First-principles data

Compound & Symmetry & System & Functional & Largest long-lived d-shell local moment in the paramagnetic state [Bohr magnetons] & Maximum short-time (τ = 0) d-shell moment [Bohr magnetons] \\
\hline
purple plague (AuAl2) & Fm-3m & Mo substituting for Au, 25% Mo & PBEsol+DMFT & 0.233 & 1.753 \\